{"compound": "low-density non-crystalline InGaZnO4 (mass density 4.75 g/cm³)", "system": "Zn atom (bonded to 5 O; to 4 O without the defect; 2.60 Å from the defect) at interstitial H (charge -1; as a hydroxyl; nearest metals Zn at 2.6 Å, Zn at 2.6 Å, In at 2.7 Å, Ga at 2.8 Å and Ga at 3.1 Å)", "method": "r2SCAN meta-GGA", "remark": "such values missed their lab check; a learned potential made the glass; metals trap two of the electrons, and in HSE06 such forms are almost never as stable as charge +1", "quadrupole coupling C_Q of ⁶⁷Zn [MHz]": 21.5, "field-gradient asymmetry η": 0.05}